Simulation summary

crystal  symmetry  case  method  remark  result  experimental value
ordered InAlSb₀.₅P₂.₅  No. 119  using the In₂GaAl₂P₅ cell parameters  rMGGAC  -  electronic DOS in a window of about ±0.2 eV centered on the Fermi energy 0.215 states/eV per atom  -
Al₂Co₄CrMn  No. 123  -  DFT-PBEsol  -  electronic DOS in a window of about ±0.2 eV centered on the Fermi energy 0.837 states/eV per atom; spin polarization ratio near the Fermi energy 97.86 %; maximum spin magnetic moment on a single atom 2.747 μ_B; magnetocrystalline anisotropy energy (positive for an easy axis) 0.028 meV per atom; magnetocrystalline anisotropy energy per unit volume (positive values favor an easy axis) 0.403 MJ/m³; local orbital moment on the most magnetic species 0.012 μ_B  -
Ti3Se2Te4  P-6m2  -  LDA (VWN)  -  electronic DOS in a window of about ±0.2 eV centered on the Fermi energy 0.681 states/eV per atom  -
C₄Cr₂MoTa  No. 25  uniaxial strain ε = +1.5% along [010]  DFT (LDA)  -  electronic DOS in a window of about ±0.2 eV centered on the Fermi energy 0.482 states/eV per atom  -
C₂Hf₃N₂Nb  No. 160  using the Ti₃NbC₂N₂ cell parameters  r2SCAN+D3(BJ)+SOC  -  electronic DOS in a window of about ±0.2 eV centered on the Fermi energy 0.234 states/eV per atom  -
MgSSeSn  No. 10  pressurized to 9 GPa  MVS  -  electronic DOS in a window of about ±0.2 eV centered on the Fermi energy 0.068 states/eV per atom  -
Cu2CrSnSe4  I-42m  -  DFT-PBEsol  -  electronic DOS in a window of about ±0.2 eV centered on the Fermi energy 0.474 states/eV per atom; spin polarization ratio near the Fermi energy 40.71 %; maximum spin magnetic moment on a single atom 2.871 μ_B  -
NbS (niobium(II) sulfide)  No. 109  -  MS-PBEl  -  electronic DOS in a window of about ±0.2 eV centered on the Fermi energy 0.540 states/eV per atom; avg. Fermi velocity v_F 4.779 10⁵ m/s; energy per atom referenced to the NiAs-type structure 4.69 meV per atom  -
MgSrCaFeO6  F-43m  -  DFT (LDA)  -  electronic DOS in a window of about ±0.2 eV centered on the Fermi energy 0.358 states/eV per atom; spin polarization ratio near the Fermi energy -76.18 %; maximum spin magnetic moment on a single atom 2.237 μ_B  -
CdHfIn₂O₆  No. 187  -  DFT-PBEsol  -  electronic DOS in a window of about ±0.2 eV centered on the Fermi energy 0.110 states/eV per atom  -
Co₄GaNi₃  No. 123  -  mBEEF  -  electronic DOS in a window of about ±0.2 eV centered on the Fermi energy 0.772 states/eV per atom; spin polarization ratio near the Fermi energy -61.28 %; maximum spin magnetic moment on a single atom 1.843 μ_B  -
CoFeGe₂Y  No. 119  -  LAK  -  electronic DOS in a window of about ±0.2 eV centered on the Fermi energy 0.457 states/eV per atom  -
A15 AuTa₃  -  -  DFT-HSE06  -  electronic DOS in a window of about ±0.2 eV centered on the Fermi energy 0.915 states/eV per atom  -
AlHf₂Nb  No. 63  uniaxial strain ε = -3% along [001]  rev-vdW-DF2  -  electronic DOS in a window of about ±0.2 eV centered on the Fermi energy 0.841 states/eV per atom  -
ordered Ba₀.₅Sr₀.₅Ge₂  No. 10  -  DFT-r2SCAN  -  electronic DOS in a window of about ±0.2 eV centered on the Fermi energy 0.086 states/eV per atom  -
HfPdNiGa  F-43m  -  WC  -  electronic DOS in a window of about ±0.2 eV centered on the Fermi energy 0.639 states/eV per atom; avg. Fermi velocity v_F 4.017 10⁵ m/s  -
Ca2Ni4AgSb3  P-4m2  -  HISS+SOC  -  electronic DOS in a window of about ±0.2 eV centered on the Fermi energy 0.365 states/eV per atom  -
AgBaBi₂Cu  No. 129  -  DFT (LDA)  -  electronic DOS in a window of about ±0.2 eV centered on the Fermi energy 0.395 states/eV per atom  -
Al₃CoCu₂LiNbSc  No. 6  -  DFT-HSE06  -  electronic DOS in a window of about ±0.2 eV centered on the Fermi energy 0.502 states/eV per atom  -
Sb₄Sc₅Se  No. 87  using the Sc₅As₄Se cell parameters  DFT-PBEsol  -  electronic DOS in a window of about ±0.2 eV centered on the Fermi energy 0.257 states/eV per atom  -
Pb₂Ru  No. 123  -  OFR2  -  electronic DOS in a window of about ±0.2 eV centered on the Fermi energy 0.539 states/eV per atom; avg. Fermi velocity v_F 4.142 10⁵ m/s  -
Pt₃V  No. 194  -  DFT-HSE06  -  electronic DOS in a window of about ±0.2 eV centered on the Fermi energy 0.585 states/eV per atom; spin polarization ratio near the Fermi energy 71.08 %; maximum spin magnetic moment on a single atom 1.531 μ_B  Pt3V (phase not stated): ordered moment 1 μB (for V, 1.7 K, atomically ordered)
As₂MgSn₂  No. 166  -  LDA (VWN)  -  electronic DOS in a window of about ±0.2 eV centered on the Fermi energy 0.266 states/eV per atom  -
CaIr₂Pb₇  No. 139  using the CaIr₂In₇ cell parameters  rev-vdW-DF2  -  electronic DOS in a window of about ±0.2 eV centered on the Fermi energy 0.437 states/eV per atom  -
rock-salt niobium(IV) carbide  No. 225  [110]–[001] shear strain: +3.38%  DFT-HSE06  doubtful: the differences between the cells may be largely numerical noise or rounding  electronic DOS in a window of about ±0.2 eV centered on the Fermi energy 0.287 states/eV per atom; avg. Fermi velocity v_F 10.14 10⁵ m/s  -
Al2W3Ni  C2  at 8 GPa  DFT-HSE06  -  electronic DOS in a window of about ±0.2 eV centered on the Fermi energy 0.454 states/eV per atom  -
CuO (copper(II) oxide)  No. 131  -  r2SCAN+rVV10  -  electronic DOS in a window of about ±0.2 eV centered on the Fermi energy 0.538 states/eV per atom; avg. Fermi velocity v_F 3.078 10⁵ m/s  -
CoFe₅  No. 38  -  DFT-r2SCAN  doubtful: it relaxed to a cell whose proportions differ from the given one's by over 8%  electronic DOS in a window of about ±0.2 eV centered on the Fermi energy 0.693 states/eV per atom; spin polarization ratio near the Fermi energy -62.17 %; maximum spin magnetic moment on a single atom 2.892 μ_B  -
Co₃MoW₂  No. 25  pressurized to 1.5 GPa  DFT (LDA)  -  electronic DOS in a window of about ±0.2 eV centered on the Fermi energy 1.143 states/eV per atom  -
Au₃PS₄  No. 121  -  DFT-PBEsol  -  electronic DOS in a window of about ±0.2 eV centered on the Fermi energy 0.071 states/eV per atom  -
CuInNi₂  No. 123  -  DFT (LDA)  -  electronic DOS in a window of about ±0.2 eV centered on the Fermi energy 0.333 states/eV per atom  -
Ni₄PdTi  No. 216  uniaxial strain ε = -2.4% along [001]  DFT-r2SCAN  -  electronic DOS in a window of about ±0.2 eV centered on the Fermi energy 0.951 states/eV per atom; strain energy 5.547 meV per atom; uniaxial stress σ (positive in tension) -6.081 GPa  -